First-principles data

YSiTe$_3$ [R$\bar{3}$] by r²SCAN+D4 -> formation energy per atom -0.91 eV per atom
CsLiO [P4/nmm] by optB86b-vdW -> formation energy per atom -1.56 eV per atom